DFT results

| formula | space group | case | functional | remark | result |
|---|---|---|---|---|---|
| CoPtNi | P-6m2 | - | v2-sregTM | - | DOS within ~0.4 eV of E$_F$ 1.110 states/eV per atom; spin polarisation near the Fermi level -72.54 %; maximum local spin moment 1.999 μB |
| Co$_2$PtPdSi$_2$ | P$\bar{4}$m2 | - | PBEsol | - | atomic volume 13 Å³ per atom |
| IrRh2Al3 | P4/mmm | - | PET-OMat-S (machine-learned potential) | - | shear modulus (VRH average) 97.46 GPa; VRH Young's modulus 251.8 GPa; C$_{11}$ 308.2 GPa; C$_{12}$ 148.1 GPa; C$_{13}$ 150.1 GPa; C$_{33}$ 298.7 GPa |
| Co$_3$Ni$_3$Pt$_2$ | Pmmm | 1/1 SL | r2SCAN | - | ΔH$_f$ -0.1 eV per atom |
| Te$_2$Se | - | freestanding sheet | HSE12s | - | calculated E$_{gap}$ 1.1 eV |
| MnCoPt$_2$ | P4/mmm | - | r2SCAN | not the ground state | DOS within ~0.4 eV of E$_F$ 0.570 states/eV per atom; spin polarisation near the Fermi level -17.73 %; maximum local spin moment 4.047 μB |
| Mn$_4$BC | Pbcm | 2/2 SL | PET-OMat-S (machine-learned potential) | - | compression modulus 249 GPa |
| Zn4SSeTe2 | I-4 | - | PET-MAD-S 1.6+D3(BJ) (machine-learned potential) | - | ΔH$_f$ -0.7 eV per atom |